Simulation summary

* Ga$_2$N$_2$OSZn$_2$ (space group Pm): DFT-PBEsol (remark: doubtful: the gap is so narrow that the bands may be inverted) electron band mass 0.12 m0
* cubic indium mononitride, substitutional Li on the In site, site fraction 1/27: hybrid DFT (HSE06) calculated electronic gap between occupied and empty levels 0.000 eV, total magnetization of the cell 2 μ_B, largest single-site spin moment (m$_{max}$) 0.377 μ_B
* MoO$_{12}$Y$_6$ (space group R-3), substitutional La on the Y site, site fraction 1/12: hybrid DFT (HSE06) calculated largest eigenvalue gap in the neighborhood of the Fermi level 3.742 eV, calculated electronic gap between occupied and empty levels 3.742 eV
* Cr$_3$Ti$_2$W (space group P4/mmm): BEEF-vdW calculated electronic band gap 0.0 eV
* Li4OBr2 (space group I4/mmm), (100) surface, 7.8 Å film: r2SCAN+D3(BJ)-ATM electron affinity 1.4 eV
* (0001) magnesium boronitride surface (space group P6$_3$/m), 11.2-Å-thick slab: DFT-PBEsol calculated minimum direct band gap 2.083 eV
* Y5P4Sb (space group R-3m), (11-20) surface, 4.0 Å film: DFT (r2SCAN) electron affinity 3.3 eV
* N$_4$Ta$_2$TiW (space group P3m1), substitutional Nb on the Ta site (site 1 of 2), site fraction 1/8: hybrid DFT (HSE06) density of states within about 0.4 eV of the Fermi energy 0.174 states/eV per atom
* (001) F$_4$NaV surface (space group P2$_1$/c), 11.0-Å-thick slab: DFT (r2SCAN) largest single-site spin moment (m$_{max}$) 1.617 μ_B
* CdCl$_8$K$_2$PdZn (space group Cm): DFT-PBEsol average distance from Zn to its 4 nearest neighbors 2.327 Å, average distance from Cd to its 4 nearest neighbors 2.614 Å
* EuNiSi2 (space group Cmcm), (001) surface, 8.0 Å film: hybrid DFT (HSE06) (remark: not the ground state) vacuum work function 4.1 eV
* W4NbTiN6 (space group Pmm2, no. 25), S_N defect (site 1 of 4), 1/12 substitution: v2-sregTM density of states within about 0.4 eV of the Fermi energy 0.436 states/eV per atom